Calculated properties

GGA-PBEsol predicts that Zn3Al5 (#10) has a density of states within about 0.4 eV of the Fermi level of 0.327 states/eV per atom.

GGA-PBE predicts that the potassium sulfhydrate(010) surface (#11) (7.3 Å thick) has an ionization energy of 4.75 eV.

GGA-PBEsol gives the MoRuSi(110) surface (#216) (8.1 Å thick) a density of states within about 0.2 eV of the Fermi level of 0.724 states/eV per atom.

r²SCAN predicts that a V_{Si}^{×} center (next to 3 Ge and 1 Sn) in SnGeSi (#156) (relative to the pure elements, supercell of 24 atoms) has a formation energy of 1.94 eV.

GGA-PBEsol predicts that TiNbC (P3m1) (remark: without LO-TO splitting) has a highest zone-center phonon of 633 cm⁻¹.

vdW-DF-cx gives a P_{S} center (site 1 of 3) in TaMoS3Se (#156) (1 in every 12 substituted) a density of states within about 0.4 eV of the Fermi level of 0.348 states/eV per atom.

WC gives Sr2Co2O5 (P4/mmm) (remark: doubtful) a density of states within about 0.4 eV of the Fermi level of 0.556 states/eV per atom and a spin polarisation near the Fermi level of -84.24 %.

HSE predicts that a nanosheet of HfSnSeS3 has an electron affinity of 6.14 eV.

GGA-PBEsol predicts that the Ru2Co3Si5(110) surface (#123) (8.1 Å thick) has a surface energy of 1.34 J/m².

rigid-ion Morse (force field) gives the GeZrO4(010) surface (#11) (3.7 Å thick) a surface energy of 1.38 J/m².

LDA predicts that a nanosheet of VAsBr (#156) (3-layer stack) has a magnetic moment of 0.03 μB per atom.

MACE-MPA-0 (machine-learned potential) gives the L11 CuNi(11-20) surface (#166) (8.7 Å thick) a surface energy of 2.09 J/m².

When TaC (phase not stated) is measured, the mean surface energy is 1.29 J/m² (1373 K). MACE-MPA-0 (machine-learned potential) gives the (11-20) surface of WC-type TaC (P-6m2) (7.6 Å film) a surface energy of 2.32 J/m².

mBJ predicts that layered LiCoO2 (R-3m) has a computed widest gap near the Fermi level of 3.783 eV and a computed gap between filled and empty levels of 3.783 eV.

PBEsol+D3(BJ) predicts that the Cd2ZnS2Se(100) surface (#44) (6.1 Å thick) has an ionization energy of 5.83 eV.

GGA-PBE gives the elemental ruthenium(11-20) surface (5.4 Å thick) a mean distance to the nearest neighbour of 2.543 Å, a distance between the film's outermost nuclei of 3.816 Å and a shortest distance between two atoms of 2.523 Å.